Compound	Space group	System	Theory	Remark	Result
α-quartz SiO2	P3221	Ag on Si's site, charge +1, spin 1, about C1 symmetry, nucleus: O with 1 Si at 1.70 Å and 1 Ag at 2.23 Å, with the most spin	hybrid DFT (HSE06)	a lower, rearranged state exists; may be spin-contaminated	¹⁷O A_iso -29.2 MHz; anisotropic ¹⁷O hyperfine coupling constant b (A∥ = a + 2b) -65.9 MHz; CQ(¹⁷O) -14.2 MHz; quadrupole asymmetry parameter 0.59; net spin within the atom's Voronoi cell 0.924 electrons; s-orbital spin population in the atom's PAW sphere 0.014 electrons
cubic Y2O3	Ia-3	hydrogen–silicon complex (H_i–Si_Y), charge +1, spin 1/2, on the Y site with 6 O at a mean 2.28 Å, about C1 symmetry, nucleus: O with 3 Y at 2.20 Å, 2.9 Å from the atom with the most spin	PBEsol on HSE06 geometries	this charge is never the stable one	¹⁷O A_iso -19.0 MHz; anisotropic ¹⁷O hyperfine coupling constant b (A∥ = a + 2b) -4.93 MHz; CQ(¹⁷O) 0.71 MHz; net spin within the atom's Voronoi cell 0.038 electrons